Calculated properties

[EAM (force field)] orthorhombic NiPdCo4 (space group Amm2, No. 38), (010) face, d_slab = 3.8 Å: surface energy σ = 2.11 J/m²
[MEAM (force field)] tetragonal Al3Ni2 (space group I4/mmm, No. 139): volume per atom = 12.8 Å3/atom
[PET-MAD-S 1.6 (machine-learned potential)] cubic NbFr2Br6 (space group Fm-3m, No. 225), (111) face, d_slab = 12.4 Å: surface energy σ = 0.12 J/m²
[HSE06 hybrid DFT] PtIrCu2Al6 (space group Cm): volume per atom = 15.3 Å3/atom
[GGA-PBEsol] Cs2AgGaCl6 (space group Fm-3m), (110) surface, 7.2 Å film: electron affinity = 4.50 eV
[OFR2] Ta2CN (space group P-6m2): density of states within about 0.2 eV of the Fermi energy = 0.525 states/eV per atom
[GGA-PBEsol] cubic Os2TiSi (space group Fm-3m, No. 225): calculated energy gap = 0.00 eV
[PBE0-1/3] orthorhombic MgLi2Cl4 (space group Cmmm, No. 65), Sb dopant on a Mg site (SbMg), 1/4 substitution (remark: doubtful): calculated maximum gap around the Fermi energy = 3.139 eV
[HSEsol] tetragonal Ag2SrTe2 (space group I4/mmm, No. 139), neutral Te monovacancy (VTe), calculated in a cell of 25 atoms: calculated maximum gap around the Fermi energy = 1.467 eV, calculated electronic gap between occupied and empty levels = 1.467 eV
[PET-MAD-S 1.6+D3(BJ) (machine-learned potential)] MgBeSe2 (space group Cm): softest optical mode frequency at q = 0 (negative if unstable) = 63.86 cm-1
[MS1] tetragonal Ir2Nb5Zr (space group P-4m2, No. 115): density of states within about 0.4 eV of the Fermi energy = 0.654 states/eV per atom
[GGA-PBEsol] monoclinic Co4Ti3ZrGe4 (space group Pm, No. 6): density of states within about 0.4 eV of the Fermi energy = 0.769 states/eV per atom, mixing enthalpy with respect to Pnma ZrCoGe and Pnma TiCoGe = 10.33 meV atom⁻¹
[HSE06 hybrid DFT] cubic MnK2H6 (space group Fm-3m, No. 225), (110) face, d_slab = 5.7 Å: electron affinity = 1.76 eV
[HSE06 hybrid DFT] monoclinic Mg3SeTe2 (space group Cc, No. 9): formation energy = -1.16 eV per atom
[HSE06 hybrid DFT] hexagonal CuAg3 (space group P-6m2, No. 187), (11-20) face, d_slab = 5.6 Å: calculated energy gap = 0.00 eV
[r2SCAN meta-GGA] NaCoF3 (space group Pnma), (100) surface, 11.2 Å film (remark: not the ground state): highest spin moment of any atom = 2.697 Bohr magnetons